Calculated properties

an O vacancy with added H near the interface of orthorhombic Hf0.5Zr0.5O2(100) on amorphous SiO2, 1.8 Å into the orthorhombic Hf0.5Zr0.5O2 from interface 1
functional: HSE06
remark: one site in one model; shallow levels aren't counted; the passivant doesn't stay bonded at the defect; a nearby site is lower; a lower state of another sort isn't counted; includes a wider rearrangement of the stack; its depth differs with its charge
stable charge q for EF at the VBM of orthorhombic Hf0.5Zr0.5O2: 3 e
preferred charge state with EF at the bottom of the conduction band of orthorhombic Hf0.5Zr0.5O2: -1 e